First-principles data

Q: What does r2SCAN meta-GGA give for Ag migration by the vacancy mechanism in TiC [Fm-3m] (on C's site, paired with a vacancy of C)?
A: The net Bader charge of the Ag atom in the transition state is -0.49 e, the m_Ag at the TS is 0.0 Bohr magnetons, the relaxation volume ΔV_rel at the transition state is 20.7 Å3, the minimum Ag-C distance at the transition state is 2.27 angstrom and the minimum Ag-Ti distance at the transition state is 2.41 angstrom.

Task: estimate the r2SCAN+rVV10 result for one Ag atom on a freestanding ML h-BN membrane with a tetra-vacancy (N site and its three nearest-neighbour sites empty) (at its adsorption site).
Answer: Bader charge on the Ag atom 0.94 e, Hirshfeld moment on Ag 0.00 Bohr magnetons, total magnetization 1 Bohr magnetons, r_min(Ag–N) 1.97 angstrom and r_min(Ag–B) 2.47 angstrom

Task: estimate the r2SCAN meta-GGA result for Ag interstitial in a-Na₂Si₂O₅ (in charge state +1, mean value across supercells) (remark: a learned potential made the glass).
Answer: Ag Bader charge, transition-state configuration of migration 0.65 e, transition-state total magnetic moment for migration 0 Bohr magnetons, nearest-neighbor distance of Ag at the transition state of migration 2.28 angstrom and E_strain(TS) of the amorphous host, migration 1.28 eV

Q: What does r2SCAN meta-GGA give for interstitial Ag (Agᵢ) diffusion in N1 W1 [Pm-3m, No. 221]?
A: The net Bader charge of the Ag atom in the transition state is -0.39 e, the m_Ag at the TS is 0.0 Bohr magnetons, the relaxation volume ΔV_rel at the transition state is 20.0 Å3, the minimum Ag-W distance at the transition state is 2.41 angstrom and the minimum Ag-N distance at the transition state is 2.90 angstrom.

Task: estimate the r2SCAN+rVV10 result for a single Ag atom on a free-standing 1H-MoS₂ sheet one layer thick, with one S vacancy on its upper face, stretched 6% biaxially (relaxed adsorption geometry, approach from above).
Answer: Bader charge on the Ag atom 0.04 e, Hirshfeld moment on Ag 0.05 Bohr magnetons, total magnetization 1 Bohr magnetons and r_min(Ag–Mo) 2.80 angstrom

Q: What does r2SCAN meta-GGA give for Ag interstitial in a-W₂N (largest interstitial voids as initial sites, relaxed, arithmetic mean over sites) (remark: a learned potential made the glass)?
A: The Bader charge of Ag at its equilibrium site is -0.01 e, the volume assigned to silver at rest by Bader partitioning of the charge density is 16.2 Å3, the local magnetic moment of Ag in the relaxed position is 0.0 Bohr magnetons and the separation of the silver atom from its closest neighbor in the relaxed state is 2.31 angstrom.

Q: What does r2SCAN meta-GGA give for an Ag_{B} center in B2 Ti1 [P6/mmm, No. 191]?
A: The Bader charge on Ag is -1.08 e, the atomic magnetic moment of silver is 0.0 Bohr magnetons, the Ω_rel is 17.0 Å3, the shortest silver-boron distance is 2.00 angstrom and the shortest silver-titanium distance is 2.50 angstrom.

Task: estimate the r2SCAN meta-GGA result for interstitial Ag in β-Si3N4 [P63/m] (charge +1, atom: Ag with 9 N at 2.39 to 2.82 Å and 5 Si at 2.75 to 3.08 Å, part of the defect).
Answer: ground-state Bader charge of Ag 0.53 e

Task: estimate the r2SCAN meta-GGA result for Ag interstitial in a-Ti₄₇N₃₃O₂₀ (largest interstitial voids as initial sites, relaxed, arithmetic mean over sites) (remark: a learned potential made the glass).
Answer: Bader charge of Ag at its equilibrium site -0.02 e, volume assigned to silver at rest by Bader partitioning of the charge density 18.0 Å3, local magnetic moment of Ag in the relaxed position 0.0 Bohr magnetons and separation of the silver atom from its closest neighbor in the relaxed state 2.36 angstrom

Task: estimate the r2SCAN meta-GGA result for Ag-for-Ta substitution in amorphous Ta₃₆Si₁₄N₅₀ (averaged over sites) (remark: a learned potential made the glass).
Answer: Bader charge on the Ag atom 0.38 e, Bader region volume of the Ag atom 14.7 Å3, on-site magnetic moment of Ag 0.0 Bohr magnetons and minimum interatomic distance to Ag 2.28 angstrom

Q: What does r2SCAN meta-GGA give for Ag on Pt's site at the coherent twin boundary on (111) in Pt [Fm-3m]?
A: The Bader charge on Ag at the site closest to the fault plane is 0.31 e, the d_min(Ag–X) at the site nearest the fault plane, X = any neighboring atom is 2.801 angstrom, the net atomic charge of Ag from Bader analysis, far from the fault is 0.32 e, the d_NN(Ag) far from the fault is 2.793 angstrom and the ΔV_rel at a site remote from the fault plane is 1.2 Å3.

Task: estimate the r2SCAN+rVV10 result for one Ag atom on free-standing monolayer 1T-SnS2 with one S vacancy in the upper face (where it lands from below).
Answer: Bader charge on the Ag atom 0.41 e, Hirshfeld moment on Ag 0.01 Bohr magnetons, total magnetization 1 Bohr magnetons, r_min(Ag–S) 2.37 angstrom and r_min(Ag–Sn) 2.89 angstrom

Q: What does r2SCAN meta-GGA give for interstitial Ag (Agᵢ) diffusion in N5 Ta4 [I4/m, No. 87]?
A: The Bader charge on Ag in the most stable configuration is 0.50 e, the local magnetic moment on Ag in the most stable configuration is 0.0 Bohr magnetons, the relaxation volume in the lowest-energy state is 10.3 Å3 and the shortest Ag–N interatomic distance in the most stable configuration is 2.29 angstrom.

Task: estimate the r2SCAN meta-GGA result for an Ag-on-N substitution in Nb2N [P-31m] (the lowest of the inequivalent sites).
Answer: Bader charge on Ag -1.32 e, atomic magnetic moment of silver 0.0 Bohr magnetons, Ω_rel 21.4 Å3, shortest silver-niobium distance 2.52 angstrom and shortest silver-nitrogen distance 3.15 angstrom

Task: estimate the r2SCAN+rVV10 result for one Ag atom on free-standing monolayer 1T-HfSe2 with one Se vacancy in the upper face (where it lands from above).
Answer: Bader charge on the Ag atom -0.43 e and r_min(Ag–Hf) 2.90 angstrom

Q: What does r2SCAN meta-GGA give for interstitial Ag (Agᵢ) diffusion in C1 W1 [P-6m2, No. 187]?
A: The Bader charge on Ag in the most stable configuration is -0.41 e, the local magnetic moment on Ag in the most stable configuration is 0.0 Bohr magnetons, the relaxation volume in the lowest-energy state is 19.7 Å3, the shortest Ag–C interatomic distance in the most stable configuration is 2.02 angstrom and the shortest Ag–W interatomic distance in the most stable configuration is 2.34 angstrom.

Q: What does r2SCAN meta-GGA give for Ag migration by the interstitial mechanism in Ti2CN [I41/amd] (an ordered alloy)?
A: The net Bader charge of the Ag atom in the transition state is 0.16 e, the m_Ag at the TS is 0.0 Bohr magnetons, the relaxation volume ΔV_rel at the transition state is 26.8 Å3, the minimum Ag-N distance at the transition state is 1.92 angstrom, the minimum Ag-C distance at the transition state is 1.97 angstrom and the minimum Ag-Ti distance at the transition state is 2.15 angstrom.

Task: estimate the r2SCAN+rVV10 result for individual Ag atom on free-standing graphene with a pore-6 defect (six atoms of one ring removed) and 6 O substitutionals on the rim sites (at its adsorption site).
Answer: Bader charge on the Ag atom 0.07 e, Hirshfeld moment on Ag 0.82 Bohr magnetons, total magnetization 1 Bohr magnetons and r_min(Ag–O) 3.16 angstrom

Task: estimate the r2SCAN meta-GGA result for a S_{O}-Ag_{Zn} pair in wurtzite ZnO (charge -1, atom: Ag with 3 O at 2.27 to 2.29 Å, 1 S at 2.45 Å and 2 Zn at 2.86 to 2.87 Å, part of the defect).
Answer: ground-state Bader charge of Ag 0.49 e